MgCuAs (Cmcm) was studied in r²SCAN, where its E<sub>form</sub> equals -0.4 eV per atom.

Within r²SCAN, CaLuAlO4 (P4/nmm) is found to have an E<sub>form</sub> of -3.5 eV per atom.

NaLaTi<sub>2</sub>O<sub>6</sub> (R32) was studied in HSE, where its E<sub>form</sub> equals -3.2 eV per atom.

NiCr<sub>2</sub>S<sub>2</sub>Cl<sub>4</sub> (P-1) was studied in r²SCAN+rVV10, where its E<sub>form</sub> equals -1.2 eV per atom.

Within r²SCANh, Ra<sub>2</sub>SiS<sub>4</sub> (P2<sub>1</sub>/m) is found to have an E<sub>form</sub> of -1.9 eV per atom.

Within r²SCAN+rVV10, RbI (P63/mmc) is found to have an E<sub>form</sub> of -1.6 eV per atom. Experimentally, RbI (B1, Fm-3m) has a formation enthalpy of -333.9 kJ/mol (298.15 K).

MgZrN2 (P3m1) was studied in r²SCAN, where its E<sub>form</sub> equals -1.5 eV per atom.

Within r²SCAN, LiNi<sub>3</sub>SiB (P6/mmm) is found to have an E<sub>form</sub> of -0.4 eV per atom.

Ca<sub>2</sub>FeP<sub>2</sub> (Ibam) was studied in r²SCAN, where its E<sub>form</sub> equals -1.0 eV per atom.

Within r²SCAN, MnFe<sub>5</sub>Zr<sub>2</sub>F<sub>25</sub> (Pmm2) is found to have an E<sub>form</sub> of -3.0 eV per atom.

Within r²SCAN, MgTi<sub>2</sub>O<sub>2</sub>(PO<sub>4</sub>)<sub>2</sub> (P2<sub>1</sub>/c) is found to have an E<sub>form</sub> of -2.9 eV per atom.

Within r²SCAN+rVV10, CsTiBr<sub>3</sub> (P-6m2) is found to have an E<sub>form</sub> of -1.7 eV per atom.